Relaxed structures from a DFT study of these cases:
- a 2-atom Fe cluster on α-cristobalite SiO2(101) with 2.4 OSiMe3 and 2.4 OH per nm²
- a single Fe adatom on α-cristobalite SiO2(101) with 2.4 OSiMe3 and 2.4 OH per nm²
- a 3-atom Fe cluster on α-cristobalite SiO2(101) with 2.4 OSiMe3 and 2.4 OH per nm²
- a 4-atom Fe cluster on α-cristobalite SiO2(101) with 2.4 OSiMe3 and 2.4 OH per nm²
- a 5-atom Fe cluster on α-cristobalite SiO2(101) with 2.4 OSiMe3 and 2.4 OH per nm²
- a 6-atom Fe cluster on α-cristobalite SiO2(101) with 2.4 OSiMe3 and 2.4 OH per nm²

They can include metastable forms and reference structures, such as a clean host or a free molecule. Learned potentials proposed many of the starting structures, and made any amorphous part.

A slab (C12FeH48O64Si36, net moment 4 μB), relaxed in r2SCAN+rVV10 with the first 40 atoms held:
161
Lattice="12.8567 0 0 -2.0524 12.6918 0 0 0 30.6" pbc="T T F"
H 7.08 2.814 2
H 3.353 5.987 2
H -0.375 9.16 2
H 8.755 12.333 2
H 1.73 0.184 2.474
H 10.859 3.357 2.474
H 7.132 6.53 2.474
H 3.405 9.703 2.474
O 5.86 1.102 3.332
O 2.133 4.275 3.332
O 11.262 7.448 3.332
O 7.535 10.621 3.332
Si 6.589 2.542 3.355
Si 2.862 5.715 3.355
Si -0.866 8.888 3.355
Si 8.264 12.061 3.355
Si 2.254 0.294 3.843
O 9.266 0.518 3.774
Si 11.383 3.467 3.843
O 5.539 3.691 3.774
Si 7.656 6.64 3.843
O 1.812 6.864 3.774
Si 3.929 9.813 3.843
O 10.942 10.037 3.774
O 0 2.816 3.898
O 9.129 5.989 3.898
O 5.402 9.162 3.898
O 1.675 12.335 3.898
Si 5.232 0.017 4.345
O 2.383 1.84 4.29
Si 1.505 3.19 4.345
O 11.512 5.013 4.29
Si 10.634 6.363 4.345
O 7.785 8.186 4.29
Si 6.907 9.536 4.345
O 4.058 11.358 4.29
O 7.806 2.577 4.414
O 4.078 5.75 4.414
O 0.351 8.923 4.414
O 9.48 12.096 4.414
Si 9.104 1.717 4.838
Si 5.377 4.892 4.849
Si 1.648 8.071 4.835
O 10.404 2.677 4.87
O 6.683 5.843 4.868
O 2.958 9.015 4.866
Si 10.777 11.234 4.853
O -0.775 12.191 4.865
O 5.287 0.648 5.833
O 10.675 6.999 5.829
O 6.969 10.16 5.836
O 1.487 3.805 5.853
O 8.901 1.081 6.304
O 5.186 4.305 6.342
O 1.413 7.496 6.318
O 10.586 10.627 6.337
O 2.046 11.471 7.21
Si 4.798 0.234 7.315
O 0.369 1.977 7.344
O 9.54 5.174 7.308
Si 10.231 6.643 7.334
O 5.873 8.272 7.263
Si 6.5 9.76 7.327
Si 1.058 3.434 7.374
O 3.626 6.963 7.635
O 11.069 0.537 7.768
Si 9.581 1.145 7.765
O 3.709 1.298 7.844
O 7.337 3.799 7.814
Si 5.821 4.368 7.826
Si 2.139 7.574 7.754
O -0.124 10.075 7.804
Si -1.611 10.709 7.815
O 5.375 10.801 7.832
O 9.139 7.704 7.857
O -0.001 4.495 7.993
O 9.691 2.697 8.231
Si 8.859 4.066 8.246
O 6.041 0.25 8.344
Si 12.544 0.9 8.348
O 2.36 3.48 8.331
O 11.501 6.69 8.32
Si 5.081 7.276 8.263
O 2.244 9.091 8.319
Si 1.375 10.456 8.283
O -1.473 12.241 8.308
O 5.895 5.885 8.389
O 7.727 9.839 8.37
O 8.644 0.311 8.769
Si 3.585 2.562 8.847
O 4.941 3.451 8.81
O 1.271 6.688 8.768
O 10.313 9.873 8.836
Si 5.266 12.073 8.828
Si -0.099 5.839 8.891
Si 8.984 8.956 8.878
O 8.975 4.531 9.836
O 4.978 7.886 9.76
O 1.433 11.091 9.777
O 12.538 1.399 9.878
H 4.624 8.773 9.882
H 1.02 11.949 9.923
H 8.567 5.356 10.131
H 11.894 2.067 10.203
O 3.334 2.018 10.336
H 0.121 8.693 10.33
O 5.1 11.55 10.337
O 8.731 8.388 10.352
O -0.307 5.588 10.468
H 7.468 1.906 10.809
H 11.325 8.407 10.864
H 5.754 1.502 10.994
H 2.458 6.862 11.179
C -0.488 8.36 11.173
Fe 10.069 3.398 11.263
H 4.056 4.885 11.327
H 0.966 3.771 11.355
C 6.733 1.432 11.469
H 6.305 9.733 11.499
H 7.622 12.672 11.642
Si 0.038 6.66 11.715
H 7.377 5.937 11.757
Si 5.181 12.362 11.798
Si 3.13 2.64 11.873
H 5.319 3.782 11.872
Si 8.241 8.245 11.928
C 4.287 4.094 12.044
H 5.782 8.13 12.003
H -0.339 9.088 11.975
H 0.733 2.193 12.095
C 1.35 3.093 12.118
H 9.12 5.89 12.141
C 1.862 6.7 12.079
C 6.524 8.908 12.177
C 8.181 6.423 12.321
H 6.717 2.014 12.394
C 6.931 12.375 12.437
H 3.009 11.427 12.477
H 2.207 5.784 12.557
H 9.6 10.173 12.662
H 3.002 0.375 12.838
H 2.067 7.529 12.764
H 7.26 11.421 12.845
C 4.009 11.451 12.917
H 4.228 4.53 13.045
C 9.444 9.152 13.019
H 4.34 10.418 13.044
H 4.598 1.065 13.143
C 3.536 1.295 13.091
H 1.215 3.567 13.094
H 10.417 8.664 13.066
H 9.075 0.436 13.226
C -0.863 6.093 13.24
H 10.912 6.192 13.163
H 6.413 9.269 13.201
H 7.937 6.275 13.377
H -0.645 5.045 13.455
H 3.936 11.906 13.907
H 9.049 9.212 14.036
H 3.207 1.596 14.089
H -0.534 6.69 14.097

A slab (C12FeH48O64Si36, net moment 4 μB), relaxed in r2SCAN+rVV10 with the first 40 atoms held:
161
Lattice="12.8567 0 0 -2.0524 12.6918 0 0 0 30.6" pbc="T T F"
H 7.08 2.814 2
H 3.353 5.987 2
H -0.375 9.16 2
H 8.755 12.333 2
H 1.73 0.184 2.474
H 10.859 3.357 2.474
H 7.132 6.53 2.474
H 3.405 9.703 2.474
O 5.86 1.102 3.332
O 2.133 4.275 3.332
O 11.262 7.448 3.332
O 7.535 10.621 3.332
Si 6.589 2.542 3.355
Si 2.862 5.715 3.355
Si -0.866 8.888 3.355
Si 8.264 12.061 3.355
Si 2.254 0.294 3.843
O 9.266 0.518 3.774
Si 11.383 3.467 3.843
O 5.539 3.691 3.774
Si 7.656 6.64 3.843
O 1.812 6.864 3.774
Si 3.929 9.813 3.843
O 10.942 10.037 3.774
O 0 2.816 3.898
O 9.129 5.989 3.898
O 5.402 9.162 3.898
O 1.675 12.335 3.898
Si 5.232 0.017 4.345
O 2.383 1.84 4.29
Si 1.505 3.19 4.345
O 11.512 5.013 4.29
Si 10.634 6.363 4.345
O 7.785 8.186 4.29
Si 6.907 9.536 4.345
O 4.058 11.358 4.29
O 7.806 2.577 4.414
O 4.078 5.75 4.414
O 0.351 8.923 4.414
O 9.48 12.096 4.414
Si 9.105 1.723 4.837
Si 5.377 4.892 4.847
Si 1.649 8.068 4.838
Si 10.778 11.232 4.848
O 10.412 2.672 4.867
O 6.682 5.846 4.866
O 2.956 9.018 4.866
O -0.78 12.197 4.869
O 5.256 0.633 5.839
O 1.507 3.807 5.849
O 10.673 7.008 5.826
O 6.946 10.168 5.837
O 8.911 1.123 6.318
O 5.187 4.298 6.335
O 1.437 7.469 6.316
O 10.594 10.596 6.32
Si 4.809 0.242 7.345
O 9.62 5.107 7.258
Si 10.245 6.597 7.326
O 5.847 8.277 7.25
Si 6.495 9.754 7.333
O 2.063 11.477 7.299
O 0.463 1.978 7.393
Si 1.127 3.457 7.38
O 11.1 0.596 7.732
O 7.39 3.781 7.724
O 3.643 6.912 7.663
Si 9.595 1.19 7.774
Si 5.885 4.358 7.793
Si 2.165 7.553 7.754
O -0.101 10.04 7.802
Si -1.6 10.63 7.795
O 3.738 1.319 7.888
O 9.125 7.617 7.883
O 5.392 10.789 7.899
O 0.036 4.48 7.991
O 6.099 0.289 8.314
Si 12.589 0.857 8.272
O 9.706 2.703 8.33
O 2.428 3.526 8.325
Si 8.879 4.092 8.278
O 5.964 5.88 8.347
O 11.528 6.681 8.297
Si 5.109 7.248 8.258
O 2.294 9.074 8.284
O 7.75 9.798 8.344
Si 1.39 10.421 8.33
O -1.489 12.178 8.28
O 8.71 0.288 8.761
O 5.016 3.461 8.807
O 1.281 6.693 8.782
O 10.328 9.788 8.803
Si 5.297 12.103 8.842
Si 3.646 2.601 8.867
Si -0.083 5.833 8.881
Si 8.98 8.893 8.875
O 8.894 4.665 9.792
O 5.042 7.836 9.769
O 1.418 10.976 9.844
O 12.6 1.266 9.884
H 4.645 8.701 9.91
H 8.409 5.471 9.993
H 12.266 2.125 10.171
H 0.649 11.438 10.227
O 3.375 2.14 10.378
O -0.301 5.512 10.442
O 8.712 8.376 10.363
H -0.043 8.617 10.404
O 5.114 11.688 10.381
H 7.62 2.118 10.667
H 5.918 1.732 10.939
H 11.144 8.28 10.856
H 3.991 5.099 11.165
C -0.684 8.251 11.21
Fe -1.611 12.485 11.28
H 9.801 0.301 11.373
C 6.917 1.67 11.375
H 0.979 3.795 11.419
H 2.278 7.006 11.397
H 6.357 9.88 11.352
H 6.949 6.053 11.478
H 5.341 4.09 11.683
Si -0.128 6.561 11.742
Si 5.35 12.604 11.762
Si 3.239 2.832 11.887
C 4.307 4.36 11.906
Si 8.106 8.192 11.897
H -0.594 8.968 12.031
H 8.589 5.721 12.086
H 5.664 8.451 12.114
C 6.517 9.131 12.127
C 1.441 3.189 12.201
C 7.731 6.388 12.168
C 1.656 6.72 12.249
C 7.159 12.621 12.216
H 0.904 2.236 12.28
H 6.935 2.287 12.277
H 7.561 11.648 12.497
H 2.074 5.815 12.684
H 3.242 11.779 12.715
H 10.655 5.752 12.821
H 4.29 4.846 12.884
H 9.678 9.837 12.87
H 3.282 0.653 13.021
H 1.737 7.518 12.993
H 9.378 0.612 13.055
C 11.705 5.823 13.109
C 9.362 8.818 13.116
H 6.528 9.643 13.091
C 4.278 11.818 13.059
H 4.86 1.439 13.171
C 3.786 1.611 13.173
H 1.313 3.708 13.154
H 7.32 6.265 13.175
H 10.255 8.197 13.162
H 12.053 4.814 13.34
H 4.6 10.794 13.251
H 11.766 6.418 14.023
H 4.301 12.364 14.004
H 8.916 8.838 14.115
H 3.504 1.977 14.164

A slab (C12FeH48O64Si36, net moment 4 μB), relaxed in PBEsol with the first 40 atoms held:
161
Lattice="12.8567 0 0 -2.0524 12.6918 0 0 0 30.6" pbc="T T F"
H 7.08 2.814 2
H 3.353 5.987 2
H -0.375 9.16 2
H 8.755 12.333 2
H 1.73 0.184 2.474
H 10.859 3.357 2.474
H 7.132 6.53 2.474
H 3.405 9.703 2.474
O 5.86 1.102 3.332
O 2.133 4.275 3.332
O 11.262 7.448 3.332
O 7.535 10.621 3.332
Si 6.589 2.542 3.355
Si 2.862 5.715 3.355
Si -0.866 8.888 3.355
Si 8.264 12.061 3.355
Si 2.254 0.294 3.843
O 9.266 0.518 3.774
Si 11.383 3.467 3.843
O 5.539 3.691 3.774
Si 7.656 6.64 3.843
O 1.812 6.864 3.774
Si 3.929 9.813 3.843
O 10.942 10.037 3.774
O 0 2.816 3.898
O 9.129 5.989 3.898
O 5.402 9.162 3.898
O 1.675 12.335 3.898
Si 5.232 0.017 4.345
O 2.383 1.84 4.29
Si 1.505 3.19 4.345
O 11.512 5.013 4.29
Si 10.634 6.363 4.345
O 7.785 8.186 4.29
Si 6.907 9.536 4.345
O 4.058 11.358 4.29
O 7.806 2.577 4.414
O 4.078 5.75 4.414
O 0.351 8.923 4.414
O 9.48 12.096 4.414
Si 9.105 1.716 4.849
Si 1.65 8.07 4.847
O 10.411 2.677 4.886
Si 5.379 4.891 4.863
O 6.69 5.844 4.883
O 2.965 9.015 4.882
Si 10.78 11.234 4.865
O -0.769 12.192 4.881
O 5.296 0.639 5.847
O 10.688 6.985 5.845
O 6.97 10.157 5.849
O 1.492 3.787 5.869
O 8.877 1.092 6.324
O 1.399 7.504 6.338
O 5.187 4.315 6.369
O 10.577 10.636 6.359
O 2.031 11.47 7.229
Si 4.801 0.229 7.336
O 9.534 5.152 7.319
O 5.861 8.257 7.262
Si 6.498 9.746 7.344
O 0.359 1.962 7.383
Si 1.055 3.422 7.398
Si 10.231 6.624 7.353
O 3.605 6.959 7.663
O 11.051 0.524 7.768
Si 9.562 1.14 7.791
Si 2.119 7.587 7.784
O -0.137 10.073 7.834
Si -1.628 10.712 7.849
O 3.714 1.307 7.859
O 7.322 3.807 7.878
Si 5.803 4.385 7.87
O 9.123 7.684 7.864
O 5.366 10.782 7.865
O -0.006 4.5 7.995
O 9.678 2.688 8.294
Si 8.852 4.069 8.294
Si 5.059 7.294 8.297
Si 1.361 10.469 8.324
O 6.033 0.235 8.391
Si 12.51 0.9 8.398
O 2.347 3.476 8.378
O 11.477 6.673 8.38
O 2.238 9.101 8.366
O 7.719 9.818 8.406
O -1.497 12.238 8.377
O 5.872 5.899 8.453
O 8.639 0.299 8.811
O 1.252 6.706 8.814
Si 3.578 2.554 8.89
O 4.926 3.465 8.866
Si -0.104 5.824 8.932
Si 8.981 8.926 8.908
O 10.31 9.852 8.873
Si 5.262 12.053 8.876
O 4.952 7.94 9.785
O 1.416 11.105 9.823
O 12.454 1.402 9.93
O 9.008 4.536 9.89
H 4.632 8.856 9.864
H 1.056 12.002 9.944
H 11.76 2.056 10.249
H 8.7 5.411 10.198
O 3.335 1.972 10.374
O 8.744 8.335 10.384
O 5.106 11.514 10.389
O -0.288 5.526 10.512
H 0.262 8.675 10.562
H 11.429 8.367 11.022
H 5.853 1.49 11.114
H 7.6 1.897 11.171
Fe 10.049 3.331 11.232
H 2.53 6.693 11.207
C -0.385 8.282 11.363
H 0.962 3.701 11.499
C 6.783 1.356 11.688
H 4.118 4.691 11.674
H 6.31 9.649 11.719
H 7.656 12.675 11.716
Si 0.112 6.542 11.803
H 5.867 7.944 11.923
Si 5.225 12.265 11.892
Si 3.078 2.443 11.966
H 7.602 5.838 12.036
Si 8.324 8.219 11.992
H 0.653 2.047 12.054
H 9.395 5.928 12.145
C 1.946 6.524 12.125
C 1.302 2.924 12.201
H -0.251 8.949 12.231
H 5.303 3.503 12.264
C 6.559 8.727 12.264
C 4.259 3.837 12.354
C 8.449 6.411 12.452
C 6.989 12.266 12.495
H 2.275 5.581 12.582
H 9.532 10.298 12.615
H 3.085 11.218 12.579
H 2.804 0.096 12.717
H 6.661 1.831 12.675
H 2.189 7.34 12.828
H 7.363 11.28 12.803
H 4.471 0.652 13.021
C 3.415 0.956 13.035
C 9.471 9.273 13.015
C 4.095 11.292 13.01
H 10.492 8.866 13.052
H 4.481 10.269 13.144
H 1.152 3.295 13.229
C -0.763 5.898 13.318
H 11.018 6.122 13.332
H 6.395 8.905 13.341
H 9.117 0.253 13.362
H 4.104 4.202 13.383
H -0.647 4.804 13.386
H 8.386 6.296 13.547
H 9.092 9.337 14.048
H 4.014 11.757 14.005
H 3.142 1.184 14.079
H -0.313 6.348 14.22

A slab (C12FeH48O64Si36, net moment 4 μB), relaxed in rev-vdW-DF2 with the first 40 atoms held:
161
Lattice="12.8567 0 0 -2.0524 12.6918 0 0 0 30.6" pbc="T T F"
H 7.08 2.814 2
H 3.353 5.987 2
H -0.375 9.16 2
H 8.755 12.333 2
H 1.73 0.184 2.474
H 10.859 3.357 2.474
H 7.132 6.53 2.474
H 3.405 9.703 2.474
O 5.86 1.102 3.332
O 2.133 4.275 3.332
O 11.262 7.448 3.332
O 7.535 10.621 3.332
Si 6.589 2.542 3.355
Si 2.862 5.715 3.355
Si -0.866 8.888 3.355
Si 8.264 12.061 3.355
Si 2.254 0.294 3.843
O 9.266 0.518 3.774
Si 11.383 3.467 3.843
O 5.539 3.691 3.774
Si 7.656 6.64 3.843
O 1.812 6.864 3.774
Si 3.929 9.813 3.843
O 10.942 10.037 3.774
O 0 2.816 3.898
O 9.129 5.989 3.898
O 5.402 9.162 3.898
O 1.675 12.335 3.898
Si 5.232 0.017 4.345
O 2.383 1.84 4.29
Si 1.505 3.19 4.345
O 11.512 5.013 4.29
Si 10.634 6.363 4.345
O 7.785 8.186 4.29
Si 6.907 9.536 4.345
O 4.058 11.358 4.29
O 7.806 2.577 4.414
O 4.078 5.75 4.414
O 0.351 8.923 4.414
O 9.48 12.096 4.414
Si 9.105 1.713 4.856
O 10.412 2.677 4.895
Si 5.378 4.888 4.867
O 6.691 5.844 4.893
Si 1.648 8.068 4.851
O 2.966 9.015 4.892
Si 10.779 11.231 4.872
O -0.767 12.192 4.891
O 5.29 0.653 5.844
O 10.684 7.001 5.842
O 6.975 10.165 5.848
O 1.482 3.807 5.868
O 8.883 1.068 6.326
O 1.392 7.483 6.337
O 5.179 4.291 6.368
O 10.578 10.613 6.363
O 2.021 11.471 7.222
Si 4.78 0.242 7.33
O 9.522 5.167 7.317
O 5.852 8.268 7.268
Si 6.482 9.765 7.342
O 0.348 1.97 7.369
Si 1.036 3.439 7.398
Si 10.215 6.646 7.351
O 3.617 6.918 7.644
O 11.06 0.492 7.791
Si 9.573 1.128 7.795
O 3.676 1.315 7.844
Si 2.133 7.561 7.776
O -0.129 10.037 7.849
O 5.34 10.812 7.831
O 7.333 3.758 7.857
Si 5.818 4.357 7.863
O 9.101 7.712 7.851
Si -1.618 10.693 7.854
O -0.04 4.501 8.016
O 9.717 2.688 8.264
Si 8.863 4.055 8.283
Si 5.07 7.267 8.286
O 2.272 9.086 8.344
Si 1.377 10.449 8.319
O 6.01 0.266 8.392
Si 12.533 0.885 8.389
O 2.33 3.5 8.384
O 5.916 5.884 8.427
O 11.466 6.704 8.377
O 7.693 9.848 8.421
O -1.456 12.232 8.351
O 8.626 0.313 8.821
O 1.257 6.693 8.813
Si 3.56 2.561 8.885
O 4.924 3.457 8.866
Si -0.123 5.843 8.94
Si 8.955 8.944 8.914
O 10.294 9.868 8.888
Si 5.239 12.069 8.864
O 4.941 7.888 9.787
O 1.449 11.083 9.824
O 12.509 1.383 9.931
O 8.994 4.526 9.883
H 4.546 8.772 9.89
H 1.043 11.956 9.97
H 8.607 5.373 10.176
H 11.846 2.052 10.251
O 3.316 1.982 10.374
O 8.707 8.332 10.383
H 0.168 8.734 10.413
O 5.073 11.514 10.373
O -0.312 5.591 10.532
H 11.354 8.434 10.923
H 5.79 1.496 11.05
H 7.529 1.89 10.969
H 2.504 6.806 11.182
C -0.456 8.387 11.248
Fe 10.077 3.355 11.326
H 0.956 3.765 11.414
H 4.079 4.836 11.441
C 6.75 1.396 11.575
H 6.239 9.645 11.6
H 7.639 12.545 11.669
Si 0.075 6.676 11.778
Si 3.107 2.585 11.935
H 7.476 5.866 11.948
Si 5.177 12.305 11.861
H 5.329 3.704 11.995
H 5.79 7.983 12.014
Si 8.251 8.226 11.987
H 0.688 2.175 12.15
C 1.917 6.71 12.106
H -0.316 9.11 12.068
C 1.327 3.069 12.178
C 4.289 4.024 12.153
H 9.249 5.908 12.221
C 6.494 8.791 12.241
C 8.295 6.412 12.446
H 6.693 1.942 12.528
H 2.998 11.34 12.537
C 6.944 12.287 12.484
H 2.259 5.818 12.644
H 9.56 10.248 12.605
H 2.145 7.587 12.735
H 2.939 0.281 12.835
H 7.25 11.325 12.912
C 9.427 9.241 13.027
C 4.003 11.379 12.982
C 3.475 1.197 13.13
H 10.419 8.779 13.113
H 4.346 10.345 13.128
H 4.542 0.961 13.207
H 1.203 3.543 13.165
H 4.212 4.444 13.168
H 9.118 0.366 13.262
C -0.79 6.118 13.338
H 10.977 6.225 13.294
H 6.354 9.089 13.291
H 8.124 6.293 13.529
H -0.567 5.064 13.564
H 9.019 9.356 14.044
H 3.924 11.852 13.973
H 3.116 1.475 14.134
H -0.428 6.73 14.181

A slab (C12Fe2H48O64Si36, net moment 6 μB), relaxed in r2SCAN+rVV10 with the first 40 atoms held:
162
Lattice="12.8567 0 0 -2.0524 12.6918 0 0 0 30.6" pbc="T T F"
H 7.08 2.814 2
H 3.353 5.987 2
H -0.375 9.16 2
H 8.755 12.333 2
H 1.73 0.184 2.474
H 10.859 3.357 2.474
H 7.132 6.53 2.474
H 3.405 9.703 2.474
O 5.86 1.102 3.332
O 2.133 4.275 3.332
O 11.262 7.448 3.332
O 7.535 10.621 3.332
Si 6.589 2.542 3.355
Si 2.862 5.715 3.355
Si -0.866 8.888 3.355
Si 8.264 12.061 3.355
Si 2.254 0.294 3.843
O 9.266 0.518 3.774
Si 11.383 3.467 3.843
O 5.539 3.691 3.774
Si 7.656 6.64 3.843
O 1.812 6.864 3.774
Si 3.929 9.813 3.843
O 10.942 10.037 3.774
O 0 2.816 3.898
O 9.129 5.989 3.898
O 5.402 9.162 3.898
O 1.675 12.335 3.898
Si 5.232 0.017 4.345
O 2.383 1.84 4.29
Si 1.505 3.19 4.345
O 11.512 5.013 4.29
Si 10.634 6.363 4.345
O 7.785 8.186 4.29
Si 6.907 9.536 4.345
O 4.058 11.358 4.29
O 7.806 2.577 4.414
O 4.078 5.75 4.414
O 0.351 8.923 4.414
O 9.48 12.096 4.414
Si 9.102 1.724 4.833
Si 5.376 4.892 4.848
Si 1.647 8.067 4.839
O 10.413 2.668 4.867
O 6.682 5.845 4.865
O 2.956 9.014 4.865
Si 10.78 11.232 4.854
O -0.779 12.198 4.867
O 5.267 0.638 5.834
O 1.536 3.818 5.84
O 10.675 6.999 5.831
O 6.935 10.148 5.849
O 8.866 1.138 6.311
O 5.183 4.303 6.338
O 1.418 7.46 6.313
O 10.613 10.62 6.339
O 9.573 5.081 7.209
O 5.783 8.269 7.249
Si 4.801 0.23 7.329
O 0.422 1.959 7.285
Si 1.102 3.431 7.343
Si 10.205 6.567 7.311
Si 6.461 9.734 7.34
O 2.078 11.456 7.258
O 11.054 0.6 7.676
O 3.59 6.878 7.7
Si 9.555 1.193 7.762
O 3.717 1.307 7.849
O 7.348 3.776 7.779
Si 5.843 4.357 7.813
Si 2.119 7.542 7.762
Si -1.608 10.644 7.832
O 0.004 4.47 7.914
O 9.075 7.58 7.86
O -0.098 10.089 7.852
O 5.372 10.781 7.913
Si 12.529 0.895 8.224
O 6.077 0.287 8.316
O 9.674 2.7 8.338
O 2.357 3.47 8.349
Si 8.854 4.091 8.273
O 11.458 6.633 8.328
Si 5.058 7.242 8.27
O 2.269 9.059 8.283
Si 1.414 10.443 8.345
O -1.568 12.2 8.333
O 5.921 5.879 8.37
O 7.706 9.748 8.369
O 8.685 0.285 8.75
O 4.948 3.464 8.807
Si -0.125 5.786 8.847
O 1.205 6.698 8.789
O 10.31 9.732 8.776
Si 5.272 12.103 8.847
Si 3.604 2.563 8.857
Si 8.955 8.85 8.863
O 12.543 1.387 9.797
O 8.928 4.717 9.766
O 5.002 7.851 9.773
O 1.538 11.051 9.824
H 8.438 5.527 9.942
H 4.589 8.711 9.899
H 12.182 2.238 10.069
H 0.709 11.399 10.302
O 3.348 2.059 10.354
O -0.333 5.362 10.388
O 8.739 8.309 10.358
O 5.108 11.713 10.394
H 7.533 2.159 10.624
H -0.133 8.456 10.765
Fe -1.391 12.401 10.878
H 5.864 1.709 10.976
H 10.998 8.033 11.028
H 6.677 6.089 11.188
H 6.405 9.905 11.169
H 9.799 0.535 11.276
H 3.807 4.965 11.308
C 6.881 1.693 11.369
H 0.856 3.51 11.434
Fe -0.948 10.378 11.439
C -0.856 7.987 11.456
H 2.097 6.811 11.674
Si 5.399 12.651 11.749
H 5.185 3.988 11.805
Si -0.289 6.232 11.802
Si 7.987 8.101 11.83
Si 3.147 2.633 11.899
C 4.137 4.208 12.023
H 8.177 5.59 12.008
C 7.388 6.343 11.979
C 6.539 9.244 12.024
C 9.28 0.049 12.107
H 0.821 1.903 12.195
C 1.322 2.879 12.191
H 5.615 8.678 12.153
H 6.915 2.322 12.263
H 7.708 11.777 12.27
C 1.441 6.407 12.449
H -0.841 8.495 12.439
H 10.414 5.328 12.574
H 1.872 5.475 12.804
H 3.39 11.721 12.811
H 3.287 0.391 12.875
H 6.838 6.262 12.922
H 6.681 9.866 12.907
H 9.449 0.659 13
H 4.09 4.649 13.022
C 11.428 5.36 12.978
C 3.721 1.365 13.12
H 11.755 4.329 13.125
H 9.663 9.46 13.057
C 4.426 11.863 13.123
H 4.804 1.267 13.155
H 1.145 3.325 13.173
C 9.198 8.477 13.193
H 1.444 7.117 13.282
H 9.987 7.733 13.296
H 4.831 10.886 13.383
H 11.395 5.844 13.956
H 4.426 12.479 14.026
H 3.375 1.639 14.121
H 8.649 8.505 14.139

A slab (C12Fe2H48O64Si36, net moment 6 μB), relaxed in r2SCAN+rVV10 with the first 40 atoms held:
162
Lattice="12.8567 0 0 -2.0524 12.6918 0 0 0 30.6" pbc="T T F"
H 7.08 2.814 2
H 3.353 5.987 2
H -0.375 9.16 2
H 8.755 12.333 2
H 1.73 0.184 2.474
H 10.859 3.357 2.474
H 7.132 6.53 2.474
H 3.405 9.703 2.474
O 5.86 1.102 3.332
O 2.133 4.275 3.332
O 11.262 7.448 3.332
O 7.535 10.621 3.332
Si 6.589 2.542 3.355
Si 2.862 5.715 3.355
Si -0.866 8.888 3.355
Si 8.264 12.061 3.355
Si 2.254 0.294 3.843
O 9.266 0.518 3.774
Si 11.383 3.467 3.843
O 5.539 3.691 3.774
Si 7.656 6.64 3.843
O 1.812 6.864 3.774
Si 3.929 9.813 3.843
O 10.942 10.037 3.774
O 0 2.816 3.898
O 9.129 5.989 3.898
O 5.402 9.162 3.898
O 1.675 12.335 3.898
Si 5.232 0.017 4.345
O 2.383 1.84 4.29
Si 1.505 3.19 4.345
O 11.512 5.013 4.29
Si 10.634 6.363 4.345
O 7.785 8.186 4.29
Si 6.907 9.536 4.345
O 4.058 11.358 4.29
O 7.806 2.577 4.414
O 4.078 5.75 4.414
O 0.351 8.923 4.414
O 9.48 12.096 4.414
Si 9.102 1.724 4.833
Si 5.376 4.892 4.848
Si 1.648 8.067 4.839
O 10.413 2.668 4.866
O 6.682 5.844 4.865
O 2.956 9.014 4.865
Si 10.78 11.233 4.854
O -0.779 12.199 4.866
O 5.266 0.641 5.833
O 1.534 3.814 5.841
O 10.678 7 5.829
O 6.935 10.147 5.85
O 8.865 1.139 6.311
O 5.182 4.302 6.337
O 1.421 7.463 6.315
O 10.612 10.621 6.339
O 9.586 5.082 7.213
Si 4.803 0.234 7.329
O 0.437 1.964 7.313
Si 1.112 3.436 7.35
Si 10.211 6.57 7.31
O 5.785 8.269 7.252
Si 6.464 9.734 7.341
O 2.07 11.463 7.262
O 11.059 0.604 7.665
O 3.591 6.881 7.703
Si 9.559 1.194 7.759
O 7.355 3.779 7.763
Si 5.85 4.357 7.808
Si 2.123 7.548 7.764
O -0.099 10.089 7.847
Si -1.609 10.645 7.831
O 3.721 1.309 7.855
O 0.016 4.478 7.92
O 9.079 7.58 7.856
O 5.377 10.781 7.916
Si 12.529 0.894 8.234
O 6.08 0.286 8.315
O 9.676 2.7 8.34
O 2.376 3.486 8.343
Si 8.858 4.091 8.268
O 11.465 6.641 8.325
Si 5.062 7.24 8.271
O 2.273 9.066 8.283
Si 1.411 10.445 8.345
O -1.571 12.198 8.333
O 5.927 5.878 8.367
O 7.709 9.748 8.37
O 8.691 0.284 8.748
O 4.966 3.459 8.807
Si -0.121 5.794 8.85
O 1.207 6.71 8.794
O 10.31 9.735 8.775
Si 5.277 12.104 8.845
Si 3.615 2.57 8.858
Si 8.959 8.85 8.861
O 12.521 1.375 9.809
O 8.917 4.714 9.764
O 5.009 7.842 9.777
O 1.531 11.037 9.834
H 8.436 5.53 9.932
H 4.591 8.7 9.906
H 12.189 2.244 10.061
H 0.722 11.48 10.28
O 3.355 2.073 10.356
O -0.335 5.374 10.391
O 8.745 8.304 10.354
O 5.112 11.718 10.393
H 7.529 2.162 10.61
H -0.098 8.448 10.73
Fe -1.352 12.412 10.89
H 5.863 1.715 10.981
H 11.021 8.076 11.039
H 6.693 6.093 11.228
H 6.42 9.911 11.167
H 9.803 0.544 11.274
H 3.827 4.985 11.292
C 6.884 1.701 11.364
H 0.871 3.541 11.427
C -0.823 8.013 11.444
Fe -0.821 10.382 11.399
H 2.113 6.8 11.665
Si 5.403 12.659 11.746
H 5.199 4.006 11.801
Si -0.28 6.25 11.8
Si 8.004 8.112 11.833
Si 3.157 2.657 11.897
C 4.151 4.231 12.014
H 8.209 5.602 12.022
C 7.418 6.352 12.006
C 6.549 9.248 12.021
C 9.284 0.058 12.105
H 5.627 8.677 12.14
H 0.825 1.932 12.185
C 1.332 2.906 12.185
H 6.928 2.335 12.254
H 7.712 11.786 12.269
C 1.452 6.414 12.445
H -0.769 8.527 12.422
H 10.415 5.372 12.587
H 1.868 5.478 12.808
H 3.394 11.74 12.821
H 3.296 0.42 12.892
H 6.681 9.869 12.908
H 9.452 0.669 12.998
H 4.103 4.679 13.009
C 11.431 5.398 12.985
H 6.885 6.274 12.959
H 9.677 9.501 13.028
C 3.732 1.396 13.125
H 11.752 4.366 13.14
C 4.434 11.876 13.125
H 4.815 1.298 13.151
H 1.153 3.353 13.166
C 9.224 8.514 13.181
H 1.466 7.131 13.271
H 10.023 7.781 13.281
H 4.835 10.895 13.381
H 11.407 5.892 13.959
H 4.444 12.49 14.028
H 3.394 1.679 14.127
H 8.686 8.545 14.133
